{"formula": "interstitial oxygen in amorphous Ga₂O₃", "case": "at a site where it rests at charge 0 as a peroxide ion, with O bonded to Ga at 1.89 Å, Ga at 2.02 Å, and O bonded to Ga at 1.88 Å, Ga at 2.05 Å", "xc": "HISS", "remark": "a learned potential made the glass; not checked against measurements, and a related check on crystals missed; one site in one model", "trap depth Ec − Et (−2/0) [eV]": 2.20, "trap level Et − Ev (−2/0) [eV]": 2.28}
{"formula": "dimerized (100) face of Si₀.₅Ge₀.₅ (2×1 reconstruction, every dimer atom singly H-terminated)", "case": "reaction GeH4 → GeH3* + H* (opening one of the surface's Si-Ge bonds), 1.22 nm² cell", "xc": "r²SCAN+rVV10", "remark": "one random arrangement of the alloy", "Ge-Ge separation at the saddle point (bond formed in the reaction) [Å]": 3.62, "H–Si separation at the saddle point for the bond that forms [Å]": 1.72, "dTS(Ge–H) of the bond cleaved in the reaction [Å]": 1.60, "dTS(Ge–Si) of the bond cleaved in the reaction [Å]": 3.55, "lower bound on the imaginary frequency of the transition state [cm-1]": 97}
{"formula": "clean W(110)", "case": "bis(ethylcyclopentadienyl)ruthenium adsorbed on a full inhibitor layer of acetic acid (bound by AcOH → C2H3O2* + ½ H2; 7.4 per nm²), 1.48 nm² cell, gas at 10 Pa", "xc": "transition-state theory on rev-vdW-DF2//r²SCAN+rVV10", "remark": "not checked against measurements; with estimated vibrations", "log10 θeq of the intact molecule at 250 °C, neglecting reactions": -10.3}
{"formula": "amorphous Al₂O₃ with a surface OH density of 7.2 nm⁻²", "case": "F atom (in a molecule with no bond to the surface; bonded to S; F-S 1.57 Å) of intact adsorbed SF4, coverage 0.90 per nm²", "xc": "PBEsol ΔSCF on r²SCAN+rVV10 geometries", "remark": "not checked against measurements; one small patch, and a learned potential made the glass; the surface is metastable, as it has a lower form; partly dissociated, with a bond stretched by over 18%; at best metastable, as a reacted form is lower; less sure, as electrons probably drifted into a level that the hole pulls down", "F 1s XPS peak shift on the binding-energy scale (zero at F bonded to S in gas-phase SF₄, with its heavy neighbor 1.66 Å away) [eV]": 0.98}
{"formula": "substitutional nitrogen impurity (N_O) in amorphous In-Ga-Zn-O of composition In:Ga:Zn = 2:3:1", "case": "at an O site originally bonded to Ga at 1.87 Å, In at 2.12 Å, In at 2.14 Å", "xc": "HSE06 (relaxed in HSE06)", "remark": "a learned potential made the glass; not checked against measurements, and a related check on crystals missed; one site in one model", "effective correlation energy U [eV]": -0.22}
{"formula": "alpha-quartz SiO2", "sg": "P3221", "case": "C on O's site next to interstitial H, charge 0, C1 symmetry", "xc": "HSE06 at r²SCAN's lattice", "carbon–hydrogen bond distance in the defect center [Å]": 1.085}
{"formula": "CH₂C(CH₂)CHO* → CH₂C(CH₂)CO* + H* on Ru(10-11)", "xc": "harmonic transition-state theory on rev-vdW-DF2", "remark": "this method missed its lab check on barriers", "decadic logarithm of the forward rate coefficient in s⁻¹ at 200 °C": 8.5, "decadic logarithm of the forward rate coefficient in s⁻¹ at 300 °C": 9.3, "decadic logarithm of the forward rate coefficient in s⁻¹ at 400 °C": 9.8, "log10(k_rev/s⁻¹) at 300 °C, per site at unit coverages": 7.0}
{"formula": "diamond cubic Si", "sg": "Fd-3m", "case": "Cd on Si's site, in its lowest form at each charge", "xc": "DFT-HSE06", "remark": "the spin is unsure", "thermodynamic transition level ε(0/-1) relative to the valence band maximum at a hydrostatic volumetric strain of -1.5% [eV]": 0.483, "thermodynamic transition level ε(0/-1) relative to the valence band maximum at a hydrostatic volumetric strain of +1.5% [eV]": 0.492, "ε(0/-1) − E_VBM at -2% (001) biaxial strain, lowest-energy orientation [eV]": 0.453, "ε(0/-1) − E_VBM at +2% (001) biaxial strain, lowest-energy orientation [eV]": 0.322, "CTL (0/-1) from the valence band edge at -1% strain, [110] uniaxial loading, most favourable orientation [eV]": 0.395, "CTL (0/-1) from the valence band edge at +1% strain, [110] uniaxial loading, most favourable orientation [eV]": 0.478}
{"formula": "atomic O adsorbed on fluorinated hexagonal La2O3(0001), with 15.0 F per nm²", "case": "coverage 0.83 per nm²", "xc": "r²SCAN+rVV10", "remark": "the clean slab may have lower forms; one of several forms of this termination; the surface is metastable, as it has a lower form; a bond of the surface opens", "net atoms-in-molecules (Bader) charge on the adsorbate [e]": -0.76, "adsorbate-induced shift of the vacuum level [eV]": 0.34, "absolute Hirshfeld spin moment of the adsorbate [μB]": 0.00}
{"formula": "gaseous Zn(iBu)Cl", "xc": "PBE0-D3(BJ)", "interatomic distance between the central zinc atom and the carbon atom of the ligand [Å]": 1.929, "interatomic distance between the central zinc atom and the chlorine atom of the ligand [Å]": 2.096, "IAO partial charge of the central Zn atom [e]": 1.20, "central-atom Zn charge from Bader charge analysis [e]": 0.91}
{"formula": "polar orthorhombic (Pca21) ZrO₂ with Ge on 6.25% of the cation sites", "case": "(111) film at +1% biaxial strain, one quasi-random Zr30Ge2O64 cell, uniform polarization reversal with the polar and spacer layers swapping roles", "xc": "r²SCAN+rVV10", "transition-state cell volume normalized per cation site [Å^3]": 34.05, "calculated band gap Eg (at the transition state) [eV]": 4.55}
{"formula": "OH-terminated amorphous TiO₂ (4.1 OH nm⁻²)", "case": "reaction O-H* + Ru(C6H6)(chd) → O-Ru(chd)(C6H6·H)* (Ru(C6H6)(chd) = (benzene)(1,3-cyclohexadiene)ruthenium), 1.46 nm² cell", "xc": "optB88-vdW//r²SCAN+rVV10", "remark": "not checked against measurements; one patch of a glass that a learned potential made", "reaction energy from the separated reactants to the adsorbed products, with the surface annealed [eV]": -1.20}
{"formula": "short-circuited SrVO₃(001)/HfO₂(001)/SrVO₃(001) capacitor with a polar Pca2_1 film and VO₂-terminated electrodes", "case": "8 cation planes thick, cubic perovskite SrVO3 strained to fit the film, abrupt single-domain model, polarization counted from cubic fluorite", "xc": "HSE06 band edges on the r²SCAN+rVV10 line-up", "remark": "this method missed its lab check; the electrode is strained by up to 7.2%; an electrode reconstructed; sensitive to spin", "n-type Schottky barrier with polarisation pointing away from the interface [eV]": 2.92, "electron Schottky barrier height with polarization pointing toward the interface [eV]": 3.52, "Φp (P pointing away from the interface) [eV]": 3.26, "p-type SBH (polarization into the interface) [eV]": 2.65}
{"formula": "a-In–Ga–Zn–O with cation ratio In:Ga:Zn = 5:1:3", "case": "O atom (bonded to 1 In, 1 Ga and 1 Zn; 3.23 Å from the defect) at interstitial H (charge -1; as H on metal; nearest metals In at 1.8 Å, In at 2.3 Å, In at 2.4 Å, Zn at 2.7 Å and In at 3.4 Å)", "xc": "DFT-r2SCAN", "remark": "not checked against measurements; a learned potential made the glass; usually not the lowest form at this charge; includes a lasting rearrangement of the glass; without the cell's charged background, about 0.2 eV higher per unit of positive charge; with the core hole its sign may differ", "O 1s binding energy shift in the initial-state approximation, relative to the O mean in the pristine film [eV]": -0.15, "initial-state O 1s core-level binding energy shift relative to the same atom in the defect-free structure [eV]": -0.02}
{"formula": "bare Mo(110) vs. amorphous Si₃N₄ (4.3 nm⁻² NH₂, 4.3 nm⁻² NH)", "case": "initial uptake of bis(ethylbenzene)molybdenum after the inhibitor ethanol (100 Pa; a full layer wherever it stays), precursor at 10 Pa", "xc": "transition-state theory on rev-vdW-DF2//r²SCAN+rVV10 (no better than guessing on published processes)", "remark": "this method missed its lab check on sticking probabilities; first steps on ideal surfaces, not a film's selectivity; one patch of a glass that a learned potential made; the slab has a lower form; this approach missed its lab check on selectivity; uptake on Mo(110) is rough; uptake on Si3N4 is rough", "log10 of the Mo(110)/Si₃N₄ uptake rate ratio at 150 °C": 5.3, "log10 of the Mo(110)/Si₃N₄ uptake rate ratio at 250 °C": 4.4, "log10 of the Mo(110)/Si₃N₄ uptake rate ratio at 350 °C": 3.9}
{"formula": "the gas-phase reaction C6H5NH2 + Si(OCH3)(OSiH3)3 → CH3OH + Si(OSiH3)3(NHC6H5)", "case": "second reactant: a molecular model of a methoxy group; surface modeled: silica", "xc": "ωB97M-V//ωB97X-D3(BJ)", "Eckart tunnelling factor κ at 100 °C for the highest TS": 1, "Eckart tunnelling factor κ at 200 °C for the highest TS": 1, "Eckart tunnelling factor κ at 300 °C for the highest TS": 1, "Eckart tunnelling factor κ at 400 °C for the highest TS": 1}